DFT results

tetragonal ordered Hg0.5Zn0.5SnP2 (space group No. 82) was studied in r2SCAN+rVV10, where its Wulff-shape surface energy Σγ_hkl A_hkl/ΣA_hkl equals 0.83 J m-2, its proportion of the equilibrium particle surface occupied by the dominant facet type equals 28 %, its flatness of the equilibrium crystal shape equals 1, its elongation ratio of the Wulff shape equals 1.14, its sphericity of the equilibrium crystal shape equals 0.97 and its energy of formation for a particle 5 nanometres in size equals 0.023 eV/atom.
trigonal ScLuBa2H2O4 (space group No. 152) was studied in r2SCAN+U ΔSCF, scaled to measurement, where its est. first 4f-to-5d transition energy of Ce(III) in absorption equals 1.97 eV.
rhombohedral CoO (space group No. 166) was studied in DFT-r2SCAN (remark: the magnetic order is undecided), where its maximum atomic magnetic moment μ_max equals 1.93 μ_B, its μ0M equals 0.60 T and its magnitude of the spin polarisation of the Fermi-level density of states equals 100 %. As measured, CoO (rock salt, Fm-3m) has an ordered moment of 3.8 μB (for Co).
monoclinic AlBiS2 (space group No. 13) was studied in HSE06 with spin-orbit coupling, where its calculated band gap Eg equals 0.00 eV.